{"compound": "organosilicate glass (SiCOH) with CH3/Si = 1 (Si22C22O33H66 model)", "system": "reaction Si-CH3 + NH3 → Si-NH2 + CH4 of one molecule with one Si-CH3 bond, site-averaged over 3 representative bonds", "method": "PBE0-D3(BJ) on r2SCAN+rVV10 geometries", "remark": "the same calculation in r2SCAN+rVV10 missed its lab check on reaction energies; the glass is a bond-switching model", "reaction energy (from the free gas and the empty glass, with the by-product removed to the gas, negative if favourable) [eV]": -0.64}
{"compound": "orthorhombic (Pca2_1) ZrO2(001) ferroelectric capacitor with Zr-terminated ZrN(111) electrodes at zero bias", "system": "film thickness 8 cation planes, misfit strain taken up by rock-salt ZrN, sharp interfaces, no domain walls, P measured from cubic fluorite", "method": "spin-polarized r2SCAN+rVV10 on geometries relaxed without spin", "remark": "the same calculation in HSE06 missed its lab check; the electrode is strained by up to 6.2%; a band edge is near the Fermi level in r2SCAN+rVV10, so carriers may spill into the film", "electron barrier (interface that the polarization points away from) [eV]": 0.68, "electron barrier (interface that the polarization points toward) [eV]": 0.31, "hole barrier (interface that the polarization points away from) [eV]": 3.74, "hole barrier (interface that the polarization points toward) [eV]": 4.11}
{"compound": "Si solute at the Rh Σ5(310)[001] STGB (fcc)", "system": "substitutional (Rh replaced), solute loading 4.38 atoms per nm²", "method": "PBEsol + Landauer transport", "remark": "the same calculation in r2SCAN missed its lab check on pure metals' clean boundaries; may not be converged", "specific resistance added to the clean boundary's [fΩ m²]": 0.091, "specific resistance [fΩ m²]": 0.634, "mean electron reflection probability [%]": 59.8, "Landauer conductance per area [×10¹⁵ S/m²]": 0.9436}
{"compound": "Si", "space_group": "Fd-3m", "system": "(111)[11-2] shear at a constant hydrostatic pressure of 8 GPa, other stress components relaxed, stress and strain relative to the hydrostatic state", "method": "r2SCAN", "remark": "not checked against measurements", "ideal shear strength (first peak of the true stress) [GPa]": 7.89, "engineering shear strain at the peak stress [%]": 28}
{"compound": "zinc-blende Si0.5Ge0.5", "system": "Ge_i defect, an ordered alloy, charge 0, atom: Si with 4 Ge at 2.38 to 2.57 Å and 3 Si at 2.89 to 2.93 Å, part of the defect", "method": "HSE06 ΔSCF on r2SCAN geometries", "remark": "such values missed their lab check; metastable, as the same atoms form a lower defect; one k-point can split like atoms by about 0.3 eV; the frozen core may make Si's shifts 10 to 20% too large", "core-level Si 2p binding-energy shift (relative to the perfect crystal) [eV]": -0.20}
{"compound": "amorphous SiO2 surface with an OH density of 4.1 nm⁻²", "system": "reaction O-H* + HfI4 → O-HfI3* + HI at a full inhibitor layer of butylphosphonic acid (bound by BuPO3H2 + OH* → PC4H10O3* + H2O; 3.4 per nm²), less one molecule per cell,, cell footprint 1.45 nm²", "method": "optB88-vdW//r2SCAN+rVV10", "remark": "not checked against measurements; one patch of a glass that a learned potential made; the slab has a lower form", "reaction energy (from the separated reactants to the adsorbed products) [eV]": -0.81}
{"compound": "gas-phase dissociative ionization e⁻ + TeH(NEtMe) → TeH + NEtMe⁺ (rearranged) + 2 e⁻", "method": "ωB97M-V//ωB97X-D3(BJ)", "remark": "not checked against measurements", "thermochemical threshold energy at 0 K [eV]": 6.78}
{"compound": "reaction NO* → N* + O* on N-terminated ε-TaN(10-11)", "method": "optB88-vdW//rev-vdW-DF2", "remark": "the same calculation in rev-vdW-DF2 missed its lab check", "activation barrier from the adsorbed reactant [eV]": 0.24}
{"compound": "ordered Ge0.25Si0.75", "space_group": "P-4m2", "system": "Se_Ge defect, chemically ordered alloy", "method": "HSE06", "distance from the Se atom to its nearest neighbour, Si (charge 0) [Å]": 2.49, "displacement of the Se atom from the lattice site (charge 0) [Å]": 0.04}
{"compound": "displacement of 3 H2O from aqueous [Bi(H2O)8]³⁺ by one C4H4O6²⁻ ion to form [Bi(C4H4O6)(H2O)5]⁺", "system": "ligand, in any protonation state: L-tartrate", "method": "LC-ωPBE-D3(BJ)/SMD//B3LYP-D4 with no outer waters", "remark": "the same calculation in ωB97M-V/SMD missed its lab check; the method's mean absolute error on like measurements is 8.8 log units", "log10 of the binding constant at 25 °C": 17.9}
{"compound": "LiNbO3", "space_group": "R3c", "system": "structure type LiNbO3, uniaxial strain ⊥ (10-10), laterally clamped", "method": "HSE06 on r2SCAN geometries", "remark": "on a coarse k-mesh that may miss the band edges", "band gap (at r2SCAN's highest stress) [eV]": 4.56}
{"compound": "wet chemical oxidation of the Ge-Si bond in SiGe (cluster model Ge(SiH3)(OH)2-SiH3) by aqueous Br2", "system": "3 additional explicit water molecules, 1 M etchant, single-step oxidation", "method": "ωB97M-V/SMD//B3LYP-D4", "remark": "this method missed its lab check; ωB97M-V's barriers for Ge and SiGe are far above those from measured etch rates", "gas-phase electronic part of the Gibbs energy barrier at 25 °C [kJ/mol]": 11.2, "continuum solvation part of the Gibbs energy barrier at 25 °C [kJ/mol]": 16.1, "zero-point part of the Gibbs energy barrier at 25 °C [kJ/mol]": 5.9, "thermal enthalpy part of the Gibbs energy barrier at 25 °C [kJ/mol]": 0.2, "entropic (-TΔS) part of the Gibbs energy barrier at 25 °C [kJ/mol]": 55.7}
{"compound": "180° wall between polar domains on the (11-20) plane of wurtzite Al0.167Ga0.833N", "system": "armchair inversion domain boundary, single random configuration of 240 sites", "method": "LDA on r2SCAN+rVV10 geometries", "remark": "not checked against measurements", "wall energy [mJ/m²]": 379, "mean barrier for the wall to move one step, held flat [mJ/m²]": 330}
{"compound": "rs-MgO (16-f.u. supercell, 4 Mg replaced with Be)", "system": "single quasi-random structure, (111) layer under 0% equibiaxial strain, sp. gr. P1", "method": "r2SCAN+rVV10", "remark": "not checked against measurements; for one orientation of the dopants", "effective coordination number of Mg": 5.8, "largest displacement of Mg from its ideal site [Å]": 0.25, "largest displacement of O from its ideal site [Å]": 0.30}
{"compound": "HfO2 (polar orthorhombic Pca2₁) doped with Mg on 3.12% of the cation sublattice and charge-balanced by vacancies on 1.56% of O sites", "system": "(001)-oriented film at -1% epitaxial strain, biaxial, one Hf31MgO63 special quasirandom structure, uniform switching in which polar layers become spacers and vice versa", "method": "r2SCAN+rVV10", "remark": "not checked against measurements", "switching barrier [meV per formula unit]": 79.9, "energy of the reversed state relative to the start, with the dopants left in place [meV per formula unit]": 21.0, "spontaneous polarization (half the charge switched along c) [μC/cm²]": 54.1}
{"compound": "pristine β-Si3N4(0001)", "system": "band of the C-H stretch of CH3 bonded to C (the 3rd highest in wavenumber of 3 such; one mode per cell) at the reacting site after the step Hf(NEtMe)4 → Hf(NEtMe)3* + NEtMe*, cell covering 1.5 square nanometres", "method": "rev-vdW-DF2", "remark": "not checked against measurements; the product may have lower forms", "infrared intensity (per cell, field normal to the surface) [km/mol]": 14}
{"compound": "Si32P4O74 supercell representing PSG with Si/P = 8", "system": "one triplet O2 molecule", "method": "PBE0-D3(BJ) on r2SCAN+rVV10 geometries", "remark": "not checked against measurements; the glass is a bond-switching model; the search can miss sites where the gas takes an electron or reacts", "solution energy at the lowest site (from the free gas, negative if bound, median over 5 cells) [eV]": -0.22}
{"compound": "trigonal Te", "space_group": "P3121", "system": "Mg_i defect", "method": "HSE06", "remark": "an unsure finite-size correction; a lower state may be missing; spin-orbit coupling matters here, and is left out; this method missed its lab check", "transition level above valence band (+2/0) [eV]": 0.56, "transition level below conduction band (+2/0) [eV]": 0.16}
{"compound": "m-HfO2", "system": "Bi_Hf defect, Δμ_i = 0 for all elements, relative to the elemental phases", "method": "HSE06", "remark": "a hybrid suits this metal reservoir poorly; not checked against measurements", "formation energy with Fermi level in mid gap [eV]": 8.46, "most stable charge with Fermi level in mid gap [e]": -1, "formation energy with Fermi level at valence band top (charge +1) [eV]": 7.25, "formation energy with Fermi level at valence band top (charge -1) [eV]": 11.30}
{"compound": "gas-phase dissociative electron attachment e⁻ + GeH3(OiPr) → GeH3 + OiPr⁻", "method": "CCSD(T)//ωB97X-D3(BJ)", "remark": "not checked against measurements", "thermochemical threshold energy at 0 K [eV]": 2.02}
{"compound": "layered hexagonal (held flat) AlN with In on 25% of the cation sites, with the dopants confined to every second basal plane", "system": "stress-free, Al36In12N48 cell", "method": "HSE06 on r2SCAN+rVV10 geometries", "remark": "not checked against measurements", "energy relative to the wurtzite phase [meV per formula unit]": 381.4}
{"compound": "O vacancy with added SH near the a-Al2O3/a-InGaZnO4 interface", "system": "a-Al2O3 side of interface 1, d = 0.6 Å", "method": "HSE06", "remark": "one site in one model; the passivant doesn't stay bonded at the defect; this method missed its lab check", "isotropic S-33 hyperfine coupling of the atom with the most spin (charge state +4) [MHz]": 47.7}
{"compound": "germanium-doped R3m InGaZnO4 with a dopant concentration of 3.1×10²¹ cm⁻³ (25% of the gallium sites)", "system": "gallium and zinc occupying different crystal layers, neutral dopant superlattice, r2SCAN cell parameters of the undoped host, SOC excluded", "method": "HSE06 on r2SCAN geometries", "remark": "this method missed its lab check", "calculated change in the band gap (undoped host with as many electrons in jellium) [eV]": -0.244, "rise of the absorption edge (undoped host with as many electrons in jellium) [eV]": 1.878, "optical effective mass (undoped host with as many electrons in jellium) [m_e]": 0.610, "unscreened plasma energy (undoped host with as many electrons in jellium) [eV]": 2.63}
{"compound": "gaseous TiFCl2", "system": "name: dichlorofluorotitanium", "method": "binary-encounter-Bethe (BEB) theory on Hartree-Fock orbitals with an ωB97M-V threshold", "remark": "not checked against measurements; Hartree-Fock's electronic state may differ from DFT's", "total electron-impact ionization cross section at 70 eV [Å²]": 10.2, "total electron-impact ionization cross section at 100 eV [Å²]": 10.0, "total electron-impact ionization cross section at 200 eV [Å²]": 8.15, "total electron-impact ionization cross section at 500 eV [Å²]": 4.90, "total electron-impact ionization cross section at 1000 eV [Å²]": 3.00}